First-principles data

Sc2Ni2Zn [Immm] / HISS / calculated band gap 0.00 eV
Cd₅ZnSeS₃Te₂ [Cm, No. 8], biaxially strained by -3% in the (010) plane / r2SCAN / calculated band gap 1.16 eV
AgZnAsO₄ [I-4, No. 82], biaxially strained by -0.75% in the (001) plane / PBEsol (remark: doubtful: two programs disagree under PBEsol) / calculated band gap 0.81 eV
In₄Se₂S [R-3m, No. 166], under 1.5 GPa / HSE06+D3(BJ) / calculated band gap 0.00 eV